Relaxed structures from a DFT study of an O vacancy near the interface of amorphous SiO2 on β-Ga2O3(010)

They can include metastable forms and reference structures, such as a clean host or a free molecule. Learned potentials proposed many of the starting structures, and made any amorphous part.

A periodic cell (Ga128O351Si80, charge +2), relaxed in HSE06:
559
Lattice="9.5114 11.2917 0 -14.9839 11.2917 0 0 0 24.9266" pbc="T T T"
O -1.532 14.398 0.154
O 1.242 3.1 0.256
O -6.265 16.422 0.315
O -3.516 5.136 0.366
Ga -2.432 6.7 0.444
O -5.061 14.024 0.435
Ga -5.189 18.011 0.391
O -2.314 2.739 0.518
Ga -5.526 5.12 0.514
O -4.616 10.493 0.529
Ga -8.259 16.441 0.515
O 7.677 10.516 0.578
Ga -2.544 15.83 0.589
Ga 0.218 4.538 0.671
Ga -10.875 12.165 0.657
Ga 1.373 12.219 0.682
O -9.723 15.497 0.742
O -7.658 7.028 0.769
O 4.591 7.045 0.81
O -3.819 8.058 0.766
O -8.236 9.601 0.803
O 3.952 9.603 0.819
O -8.87 12.616 0.804
O 3.38 12.64 0.836
O 2.539 15.458 0.788
O -6.57 19.36 0.756
O 1.128 6.104 0.919
O -1.623 17.381 0.893
O -2.324 20.052 0.915
O 0.62 8.802 0.997
Ga -6.655 10.38 0.973
Ga 5.54 10.363 0.994
Ga -14.421 11.211 1.027
Ga -2.149 11.212 0.998
O -12.773 11.932 1.013
O -0.517 11.961 1.028
Ga 2.886 6.409 1.243
Ga 0.136 17.702 1.203
O -1.488 6.812 2.04
O -4.265 18.082 2.002
Ga 0.414 7.458 2.209
Ga -9.319 9.541 2.221
Ga 2.866 9.533 2.236
O -2.227 9.789 2.192
O -3.474 15.412 2.185
Ga -2.35 18.747 2.169
O -4.984 21.074 2.199
O -0.006 1.174 2.332
O -0.722 4.133 2.253
O -5.332 5.907 2.276
O -10.463 10.93 2.343
O -2.734 12.458 2.314
O -11.206 13.409 2.343
Ga -10.52 15.111 2.255
Ga 1.722 15.124 2.301
O -8.066 17.194 2.285
Ga -2.497 3.396 2.439
Ga -6.602 7.218 2.383
Ga 5.654 7.212 2.42
O -5.898 8.927 2.362
O 6.325 8.935 2.365
O 1.783 10.966 2.374
Ga -7.896 12.816 2.385
Ga 4.346 12.827 2.419
Ga -13.105 13.087 2.421
O 1.036 13.424 2.383
O -7.154 14.504 2.376
O 5.104 14.509 2.427
Ga -5.245 14.677 2.384
O 3.174 5.127 2.518
O -9.841 7.724 2.477
O 2.434 7.697 2.549
Ga -3.965 9.058 2.474
O -6.622 11.48 2.498
O 5.61 11.481 2.51
Ga -0.86 13.064 2.47
O 0.429 16.433 2.494
Ga -6.724 20.36 2.472
Ga -5.013 4.595 3.733
Ga -2.347 6.56 3.692
Ga -1.087 9.935 3.709
Ga -2.479 15.582 3.749
Ga -7.75 15.859 3.741
O -5.756 16.099 3.736
Ga -5.119 17.843 3.658
Ga -3.825 21.215 3.692
Ga -1.016 0.867 3.801
O 1.532 2.96 3.84
Ga 0.283 4.295 3.808
O -3 4.822 3.763
O 0.033 8.498 3.786
O -8.273 9.623 3.833
O 3.951 9.636 3.847
Ga -3.754 12.167 3.78
O -4.967 13.538 3.828
O -9.567 15.269 3.849
O -1.869 17.325 3.847
O -6.398 19.157 3.837
O -2.726 19.766 3.761
O -2.215 2.251 3.877
O 0.883 6.04 3.891
O -7.532 6.93 3.915
O -3.619 7.876 3.852
Ga -6.453 10.204 3.923
Ga 5.77 10.21 3.935
O -4.416 10.418 3.871
O 7.811 10.419 3.879
O -12.712 11.676 3.869
O -0.467 11.688 3.903
Ga -10.686 11.952 3.865
Ga 1.558 11.971 3.896
O -8.867 12.581 3.913
O 3.374 12.604 3.943
O -1.223 14.255 3.855
O 2.684 15.282 3.889
Ga 2.876 6.315 4.025
O 4.726 6.926 3.952
Ga 0.124 17.603 3.993
O -5.23 5.692 5.338
O -1.436 6.711 5.295
Ga 0.382 7.352 5.341
Ga -9.257 9.357 5.346
O -2.045 9.692 5.307
O -2.797 12.364 5.349
Ga -13.199 12.97 5.301
Ga -0.968 12.988 5.344
Ga -5.281 14.708 5.35
O -3.458 15.323 5.292
O -4.216 17.995 5.268
Ga -2.383 18.61 5.315
O -4.807 20.966 5.278
O -0.049 1.055 5.362
Ga -2.518 3.429 5.383
O -0.684 4.032 5.357
Ga -6.476 7.037 5.419
O -9.903 7.603 5.404
O 2.358 7.614 5.45
O -5.885 8.815 5.382
O 6.34 8.823 5.393
Ga -3.885 9.081 5.374
Ga 2.98 9.38 5.368
O -10.498 10.706 5.382
O 1.731 10.722 5.41
O -6.636 11.336 5.449
Ga -7.851 12.71 5.427
Ga 4.393 12.728 5.447
O -11.221 13.241 5.352
O 1.019 13.261 5.393
O -7.235 14.457 5.352
O 5.041 14.463 5.4
Ga -10.595 15.006 5.354
Ga 1.665 15.022 5.408
O 0.418 16.378 5.44
O -7.987 16.966 5.362
Ga -6.641 20.36 5.361
O 3.167 5.093 5.474
Ga 5.775 7.033 5.457
O 5.606 11.352 5.461
O 1.546 2.812 6.808
Ga -5.018 4.468 6.833
O -2.996 4.712 6.839
Ga -2.437 6.487 6.819
O -3.641 7.87 6.844
O -5.028 13.475 6.826
O -1.216 14.141 6.836
Ga -2.439 15.501 6.804
O -5.792 15.997 6.83
Ga -5.212 17.763 6.801
O -6.422 19.149 6.832
Ga -3.816 21.09 6.822
Ga -1.036 0.819 6.883
O -2.225 2.202 6.883
Ga 0.352 4.197 6.864
O -7.481 6.83 6.941
O 0.124 8.445 6.917
O -8.275 9.516 6.908
O 3.959 9.544 6.934
Ga -1.055 9.846 6.854
Ga -6.432 10.104 6.902
Ga 5.808 10.11 6.903
O -4.41 10.372 6.892
O 7.834 10.37 6.893
O -12.696 11.558 6.852
O -0.454 11.621 6.907
Ga -10.698 11.832 6.912
Ga 1.516 11.883 6.922
Ga -3.799 12.133 6.862
O -8.884 12.431 6.925
O 3.339 12.462 6.931
O -9.62 15.155 6.915
Ga -7.776 15.731 6.853
O -1.851 17.25 6.887
O -2.637 19.71 6.884
O 0.934 5.955 6.952
Ga 2.926 6.246 7.004
O 4.782 6.844 6.996
O 2.647 15.174 6.967
Ga 0.162 17.525 6.955
Ga -13.188 12.82 8.207
Ga -2.43 3.347 8.337
Ga -3.897 9.06 8.333
Ga -0.975 12.94 8.289
O -7.277 14.334 8.34
Ga -5.276 14.605 8.327
O -3.438 15.226 8.316
Ga -6.647 20.35 8.323
O -0.056 0.979 8.437
O -0.581 3.979 8.448
O -5.187 5.645 8.361
O -1.468 6.607 8.4
Ga 0.384 7.213 8.428
O -9.908 7.54 8.407
O -5.898 8.774 8.414
O 6.333 8.809 8.422
Ga -9.274 9.285 8.442
O -2.046 9.601 8.399
O -6.679 11.291 8.439
O 5.59 11.33 8.422
O -2.775 12.251 8.392
O -11.189 13.128 8.387
O 5.023 14.325 8.373
O -7.999 16.882 8.448
O -4.26 17.906 8.381
Ga -2.4 18.487 8.409
O -4.81 20.902 8.374
O 3.204 5.044 8.521
Ga -6.453 6.975 8.474
Ga 5.813 7 8.527
O 2.365 7.557 8.472
Ga 2.943 9.33 8.461
O -10.522 10.627 8.482
O 1.719 10.704 8.497
Ga -7.956 12.612 8.491
Ga 4.302 12.631 8.469
O 1.008 13.238 8.464
Ga -10.596 14.919 8.471
O 0.401 16.331 8.451
Ga 1.682 15.022 8.577
O 1.663 2.719 9.601
O -3.018 4.599 9.627
O -5.723 15.858 9.74
Ga -4.977 4.331 9.805
O -3.69 7.789 9.792
Ga 5.779 10.125 9.846
O -1.3 14.024 9.803
Ga -2.458 15.436 9.829
O -6.49 19.096 9.768
Ga 0.596 4.127 9.867
Ga -2.547 6.377 9.859
Ga -6.442 10.077 9.855
O -4.434 10.335 9.888
O 7.8 10.4 9.93
Ga -3.738 12.033 9.944
O -4.912 13.388 9.857
Ga -7.703 15.626 9.89
O -1.847 17.154 9.913
Ga 0.134 17.542 9.942
Ga -5.302 17.666 9.877
Ga -3.828 20.959 9.931
Ga -1.005 0.793 10.013
O 0.986 5.878 10.009
Ga 2.974 6.234 10.048
O -7.486 6.852 9.968
O 4.798 6.945 10.046
O -0.085 8.174 10.038
O -8.278 9.548 9.971
O 3.917 9.611 9.995
Ga -1.075 9.69 9.957
O -12.722 11.432 9.962
O -0.469 11.455 9.986
Ga -10.802 11.812 9.996
Ga 1.452 11.958 9.97
O -8.969 12.358 10.044
O 3.281 12.48 10.006
O -9.524 15.013 9.995
O -2.83 19.466 10.006
O -1.944 2.344 10.068
O 2.735 15.34 10.064
Ga -13.225 13.049 11.169
O -7.126 14.403 11.212
Ga -2.651 3.609 11.274
O -9.867 7.53 11.294
Ga -4.1 8.785 11.301
Ga -0.968 12.92 11.266
O 5.115 14.423 11.335
Ga -5.252 14.531 11.306
Ga -6.858 20.1 11.284
O -5.094 5.694 11.352
Ga -6.999 5.761 11.372
O 2.411 7.511 11.415
O -2.337 9.599 11.405
O 5.468 11.467 11.45
O 0.876 13.141 11.41
O -11.431 13.152 11.386
O -3.371 15.102 11.422
O 0.74 16.34 11.358
O -5.07 20.886 11.395
O 3.758 5.061 11.484
O 6.26 9.145 11.497
Ga -7.967 12.848 11.533
Ga 4.229 12.844 11.542
O -7.909 17.008 11.494
O 0.133 0.843 11.617
Ga 0.579 7.203 11.641
Ga -9.165 9.166 11.563
O -5.919 9.168 11.553
Ga 3.032 9.219 11.599
O -6.85 11.42 11.57
O -2.69 12.125 11.589
Ga -10.479 14.688 11.6
Ga -2.143 18.424 11.627
O 0.832 3.468 11.735
O -2.525 5.727 11.662
Ga 5.273 6.261 11.685
O -5.23 17.398 11.688
O -10.606 10.384 11.773
O 1.58 10.376 11.816
Ga 0.751 14.779 12.193
Si -3.932 6.14 12.455
Si 5.547 10.218 12.535
Si -2.273 10.796 12.503
O -1.068 14.444 12.531
Si -6.632 17.55 12.497
Si -4.922 22.067 12.497
Si -6.699 10.16 12.623
O 0.079 5.754 12.714
O -3.958 7.694 12.741
O -0.07 8.527 12.719
O -9.23 13.51 12.717
O -2.763 19.787 12.675
O -1.549 3.401 12.803
Si -2.416 15.406 12.769
O -2.142 16.959 12.756
O -6.884 19.096 12.799
Si 0.028 4.212 12.925
O -12.906 11.047 12.905
O -0.734 11.097 12.887
O -5.215 13.713 12.935
O -8.112 9.537 12.983
O 4.128 9.675 12.961
Si -11.669 9.93 12.968
Si 0.513 9.974 13.004
O 3.217 12.828 13.008
O -7.15 6.299 13.13
O 4.928 6.782 13.357
O -3.267 10.473 13.686
O 6.465 10.735 13.728
O 1.976 15.058 13.69
O -5.907 21.765 13.706
O -3.93 5.263 13.796
O -10.161 15.462 13.798
O -6.561 16.649 13.819
O -5.855 10.637 13.882
O -3.077 14.729 14.066
Si 3.051 13.816 14.224
Si -9.238 14.176 14.216
Si -4.46 13.917 14.328
Si 1.869 16.685 14.326
Si -1.381 2.84 14.429
O 0.11 3.522 14.418
Si 4.543 5.684 14.453
O -11.095 9.944 14.472
O 1.018 10.021 14.531
Si 7.8 10.964 14.575
O -1.453 1.277 14.71
Si -4.487 10.909 14.687
O 4.469 14.414 14.671
O -7.784 14.548 14.721
O 0.33 16.783 14.824
O 2.98 5.63 14.897
Si -3.959 4.254 15.041
O -4.246 12.46 15.029
Si -6.645 15.646 15.075
O -2.511 3.571 15.256
O -9.949 13.258 15.311
O -5.295 14.842 15.351
O -6.621 5.417 15.546
O 2.316 13.14 15.457
O -1.381 18.755 15.584
O 1.226 7.546 15.653
O -9.393 17.104 15.658
Si -10.937 9.082 15.834
Si 1.209 9.167 15.892
O 7.625 10.138 15.925
O -4.533 9.947 15.963
Si 2.26 6.381 16.149
Si -0.353 17.588 16.078
O -4.273 4.966 16.434
O -5.136 7.409 16.405
O 5.137 9.184 16.434
O -7.005 16.441 16.417
O -9.534 9.525 16.488
O 2.634 9.607 16.504
O -7.021 9.214 16.606
Si -5.573 5.897 16.682
O -8.597 7.075 16.736
O -7.756 18.913 16.701
O 3.507 7.148 16.835
Si -5.454 8.93 16.815
Si 6.696 9.136 16.817
Si -8.262 17.386 16.77
O -12.072 9.468 16.915
Si -10.333 13.417 16.878
O 0.107 9.557 17.002
O -11.859 12.915 16.988
Si 1.906 13.33 16.998
O 0.395 12.789 17.104
O -1.051 16.53 17.108
O 1.569 5.3 17.156
Si -8.397 8.628 17.182
Si 3.787 8.706 17.167
O -10.2 14.971 17.335
O 1.985 14.891 17.427
O -9.385 12.55 17.861
O 2.894 12.51 17.977
O -6.125 5.631 18.175
O -8.818 16.979 18.237
O 0.854 1.942 18.312
O 6.701 9.619 18.333
O -1.907 13.199 18.341
O -1.675 2.187 18.403
O -5.202 9.068 18.381
Si -12.601 12.749 18.415
O -4.443 13.411 18.379
Si -12.256 9.699 18.512
O -3.425 10.97 18.477
Si -0.388 12.714 18.514
O -6.989 13.287 18.499
O 5.286 13.343 18.529
Si -0.028 9.721 18.611
O 8.866 11.04 18.579
Si -1.615 16.745 18.639
Si 1.104 5.508 18.718
Si -9.666 15.689 18.711
O -3.218 16.604 18.723
O -0.501 5.431 18.85
O -8.544 8.614 18.794
O 3.717 8.733 18.788
O -12.637 11.217 18.849
Si 2.559 15.657 18.753
Si -3.229 12.514 18.931
O -1.155 18.26 18.914
O -3.94 20.016 18.947
Si -0.453 1.304 18.979
O 1.633 6.997 18.996
O -1.17 8.684 19.049
O -0.46 11.205 19.029
Si -8.469 13.053 19.109
Si 3.826 13.07 19.18
Si -5.708 13.947 19.22
Si -2.944 2.708 19.257
O -5.562 15.548 19.337
O -2.811 4.307 19.415
O -10.933 9.439 19.403
O 1.333 9.479 19.444
Si -4.369 9.99 19.376
Si 7.821 10.071 19.37
O -11.819 13.66 19.484
O 0.402 13.659 19.547
Si -9.905 8.209 19.587
Si 2.388 8.271 19.612
O -8.88 14.56 19.558
O 3.385 14.571 19.617
O -10.855 16.127 19.704
O 1.646 4.465 19.838
O -1.087 15.765 19.821
O 1.397 16.129 19.756
Si -4.381 16.524 19.848
O -6.415 20.067 19.915
Si -1.671 5.316 19.96
O -5.073 17.941 20.059
Si -4.926 19.521 20.106
O -2.415 6.713 20.182
Si 3.041 3.772 20.294
Si -2.1 8.276 20.285
O -3.502 9.03 20.306
O -5.332 10.849 20.339
O -8.593 12.025 20.339
Si 0.288 15.078 20.329
O 3.738 12.052 20.417
O -0.518 1.331 20.61
O 7.097 10.841 20.574
O -3.314 12.471 20.563
O -5.719 13.401 20.744
O 6.548 13.413 20.759
O -9.615 7.807 21.106
O 2.708 7.881 21.127
Si -4.806 12.143 21.189
Si 7.53 12.239 21.276
O -3.718 16.137 21.291
O -0.988 4.934 21.395
O -4.361 20.036 21.525
O -1.378 8.689 21.667
Si -9.248 11.671 21.786
Si 3.029 11.719 21.84
O -10.761 12.221 21.819
O 1.519 12.274 21.837
O -11.716 14.701 21.853
O 0.497 14.735 21.893
O -9.051 10.099 22.093
O 3.231 10.154 22.166
Si -9.396 8.578 22.503
Si 2.87 8.631 22.539
O -4.896 11.88 22.728
Si -1.124 4.278 22.846
O 7.403 12.085 22.819
Si -11.529 13.312 22.762
Si 0.705 13.335 22.781
Si -3.885 15.53 22.761
O -0.156 2.999 22.941
O -8.43 12.467 22.929
O -2.986 14.197 22.876
O -5.461 15.136 22.939
O -2.688 3.834 22.998
O 3.826 12.533 22.979
O -13.057 12.788 23.007
O -0.819 12.771 22.973
Si -4.688 20.05 23.087
O -8.157 7.763 23.212
Si -1.865 8.746 23.188
O 4.084 7.797 23.264
O -6.215 20.654 23.349
O -10.724 8.416 23.411
O 1.519 8.473 23.415
O -3.409 9.323 23.369
O -4.728 18.582 23.707
O -1.911 7.275 23.787
O -3.608 20.985 23.834
Si 0.804 2.146 23.924
Si -1.97 13.414 23.861
O -5.887 6.261 24.028
O -0.865 9.703 24.023
O -3.618 16.343 24.147
O -8.605 17.631 24.06
Si -6.955 7.432 24.206
O -10.876 13.485 24.198
O 1.333 13.525 24.223
O -0.909 5.041 24.272
Si 5.284 7.48 24.257
O -6.006 8.795 24.295
O 6.206 8.871 24.366
Si -11.581 9.415 24.41
O -10.727 10.744 24.45
Si -7.972 12.84 24.388
Si 4.297 12.86 24.438
O -7.495 14.412 24.359
O 4.784 14.43 24.424
Si -5.999 15.013 24.429
O -0.128 0.922 24.548
Si -3.228 3.731 24.49
Si 0.727 9.461 24.473
O 1.541 10.81 24.459
Ga -4.778 12.246 24.458
O -2.881 12.179 24.509
Si -4.428 9.094 24.571
Ga 7.485 12.27 24.567
Si -7.179 20.422 24.592
O -6.641 11.936 24.761
O 5.611 11.929 24.8
